DFT results

[r²SCAN] stack of Al2O3 on cation-terminated In0.5Ga0.5As(001), interface 1, the upper cation-terminated (001) face of In0.5Ga0.5As against Al2O3 (remark: one small model of the interface; the alloy is an ordered stand-in; the same calculation in HSE06 missed its lab check): valence band discontinuity, Ev(In0.5Ga0.5As) − Ev(amorphous Al2O3) = 1.74 eV, conduction band edge offset between In0.5Ga0.5As and amorphous Al2O3 (positive when the In0.5Ga0.5As edge is lower) = 2.44 eV
[ωB97M-V//ωB97X-D3(BJ)] gas-phase dissociation Ru(CO)3(py) → Ru(CO)2(py) + CO, py: pyridine (remark: not checked against measurements): bond dissociation energy at 0 K = 1.55 eV
[ωB97M-V//ωB97X-D3(BJ)] gas-phase DEA process e⁻ + B(OH) → B + OH⁻ (remark: not checked against measurements): thermochemical threshold Eth(0 K) = 5.14 eV
[HSE06] model structure 3 for the SiO2-on-Si(001) system, Si atom (bonded to 1 O at 1.64 Å and 3 Si at 2.32 to 2.34 Å; 2.4 Å into the Si from the interface) in a stack (remark: one small model of the interface): Si IAO charge (ground state) = 0.47 e
[RPBE//rev-vdW-DF2] the reaction CH3CH2CH2CH2* → CH3CH2CH2CH* + H* on Si-terminated CoSi2(111) (remark: not checked against measurements): ΔE_rxn (species adsorbed separately) = 0.45 eV
[HISS] oxygen vacancy (V_O) close to the interface between amorphous HfO2 and amorphous Al2O3, 3-coordinated site (all Al) in amorphous Al2O3, 4.2 Å away from interface 2 (remark: one site in one model; a metastable level in HSE06; a nearby site is lower; a lower state of another sort isn't counted; a lower structure may be missing; the same calculation in HSE06 missed its lab check): thermodynamic transition level ε(+2/+1) relative to the valence band maximum of amorphous HfO2 = 5.06 eV
[r²SCAN] a-In–Ga–Zn–O with cation ratio In:Ga:Zn = 1:2:1, O atom (bonded to 2 Ga and 1 Zn; 3.00 Å from the defect) at an O vacancy (charge +2; the missing O was bonded to 1 In, 1 Ga and 1 Zn; nearest metals Zn at 2.1 Å, Ga at 2.7 Å, In at 2.9 Å, Zn at 3.4 Å and Ga at 3.5 Å) (remark: such values missed their lab check; a learned potential made the glass; includes a lasting rearrangement of the glass): ¹⁷O quadrupole coupling constant (C_Q) = -3.83 MHz, asymmetry parameter η of the electric field gradient tensor = 0.63
[ωB97X-D3(BJ)] gaseous V(OH)Cl4: dipole moment = 2.01 D
[PBEsol on HSE06 geometries] elemental silicon-I, vanadium interstitial defect, charge +2, spin 3/2, about Td symmetry, nucleus: V with 10 Si at 2.47 to 2.76 Å, part of the defect and with the most spin (remark: not checked against measurements): quadrupole coupling constant e²qQ/h for ⁵¹V = 0.00 MHz
[HSE06//r2SCAN+rVV10] originally adsorbate-free amorphous Al2O3 following an uptake of 14.4 HF per nm², A = 1.11 nm² per surface cell (remark: a rebuilt layer, which a real surface needn't reach; one patch of a glass that a learned potential made; the slab may be too thin): E_vac(modified) − E_vac(unmodified), each relative to the potential deep in the slab = -0.02 eV
[r²SCAN] a-In–Ga–Zn–O with cation ratio In:Ga:Zn = 3:1:2, In atom (bonded to 6 O; 3.98 Å from the defect) at an O vacancy (charge +2; the missing O was bonded to 1 In, 1 Ga and 2 Zn; nearest metals Zn at 2.3 Å, In at 2.7 Å, Zn at 2.7 Å, Ga at 2.9 Å and Ga at 3.3 Å) (remark: such values missed their lab check, which had only other elements; a learned potential made the glass): C_Q(¹¹⁵In) = 307 MHz, asymmetry parameter η of the electric field gradient tensor = 0.76
[PBEsol + Landauer transport] Al-terminated θ-CuAl2(110)/Al2-terminated θ-CuAl2(110) interface with 11.5 × 10¹⁴ N atoms/cm², bottom-to-top order, close-packed directions parallel (remark: the same calculation in r2SCAN missed its lab check on sharp joins of pure metals; an idealized interface): Sharvin-corrected specific resistance = 5.08 fΩ m², mean electron reflection probability = 82.4 %, Landauer G/A = 0.1624 ×10¹⁵ S/m²